Calculations on tetragonal VRhAuZn (space group I-4m2) (same cell size and shape as TaRhAuZn) with DFT-PBEsol yield a total magnetic moment per atom of 0.31 μ_B/atom.